DFT results

Calculations on niobium replacing hafnium in HfZrSe<sub>2</sub>Te<sub>2</sub> in P-3m1 (site fraction 1/4) with rev-vdW-DF2 yield a substitution energy E<sub>sub</sub> of 1.2 eV.
Calculations on the (1 1 0) facet of rutile WO<sub>2</sub> in P4<sub>2</sub>/mnm (film 14.0 angstroms in thickness) with PBEsol yield a mean nearest-neighbour distance of 1.952 Å, a slab thickness d between the centres of the outermost atoms of 13.74 Å and a smallest interatomic separation of 1.844 Å.